Calculated properties

The reaction O-H* + Hf(NEtMe)4 → O-Hf(NEtMe)3* + HNEtMe (Hf(NEtMe)4 = tetrakis(ethylmethylamido)hafnium) at a full inhibitor layer of aniline (bound by aniline + OH* → C6H6N* + H2O; 4.2 per nm²) on amorphous HfO2 with 6.7 OH per nm² (1.19 nm² cell) was studied in r²SCAN+rVV10 (remark: a surface atom is drawn up, over an unknown barrier; an unconfirmed saddle; one patch of a glass that a learned potential made), where its reacting H-N distance at the transition state equals 1.52 Å, its reacting Hf-O distance at the transition state equals 2.46 Å, its reacting O-H distance at the transition state equals 1.10 Å and its reacting Hf-N distance at the transition state equals 2.21 Å.
The reaction N-H* + HfCp(NMe2)3 → N-Hf(C5H5)(NMe2)2* + HNMe2 (HfCp(NMe2)3 = (cyclopentadienyl)tris(dimethylamido)hafnium) at a full inhibitor layer of 1,2,4-triazole (bound by triazole + NH2* → C2H2N3* + NH3; 3.4 per nm²), less one molecule per cell, on amorphous Si3N4 with 4.3 NH2 and 4.3 NH per nm² (1.16 nm² cell) was studied in r²SCAN+rVV10 (remark: an unconfirmed saddle; one patch of a glass that a learned potential made; the slab has a lower form), where its reacting H-N distance at the transition state (shorter of two) equals 1.02 Å, its reacting H-N distance at the transition state (longer of two) equals 2.29 Å, its reacting Hf-N distance at the transition state (shorter of two) equals 2.25 Å and its reacting Hf-N distance at the transition state (longer of two) equals 3.04 Å.
Within r²SCAN+rVV10, the reaction O-H* + HfCp(NMe2)3 → O-Hf(C5H5)(NMe2)2* + HNMe2 (HfCp(NMe2)3 = (cyclopentadienyl)tris(dimethylamido)hafnium) at a full inhibitor layer of pivalic acid (bound by tBuCOOH + OH* → C5H9O2* + H2O; 2.8 per nm²) on amorphous SiO2 surface with an OH density of 4.1 nm⁻² (1.45 nm² cell) (remark: a spectator ligand has slipped on or left its metal; one patch of a glass that a learned potential made; the slab has a lower form) is found to have a reacting H-N distance at the transition state of 1.03 Å, a reacting Hf-O distance at the transition state of 3.08 Å, a reacting O-H distance at the transition state of 1.95 Å and a reacting Hf-N distance at the transition state of 2.31 Å.